DFT results

When MoO2Cl2 adsorbed on a full inhibitor layer of benzotriazole (bound by benzotriazole → C6H5N3*; 2.0 per nm²) on bare molybdenum(110) (in-plane cell area 1.54 nm²) is calculated with transition-state theory on optB88-vdW//r2SCAN+rVV10 (remark: not checked against measurements; with estimated vibrations), the Arrhenius activation energy of molecular desorption at 400 °C is 2.73 eV, the log10 of the rate coefficient for molecular desorption in s⁻¹ at 250 °C is -8.2, the log10 of the rate coefficient for molecular desorption in s⁻¹ at 400 °C is -2.3 and the log10 of the rate coefficient for molecular desorption in s⁻¹ at 550 °C is 1.4.
We ran r2SCAN+rVV10 on the tetragonal (P42/nmc) phase of ZrO2 doped with Gd on 6.25% of cation sites, with 1.56% of the O sites vacant for charge compensation (+1% biaxial strain relative to the polar phase's (001) plane, lowest-energy orientation for this phase, one Zr30Gd2O63 SQS cell) (remark: not checked against measurements) and found that its average ion-clamped dielectric constant ε∞ is 4.99.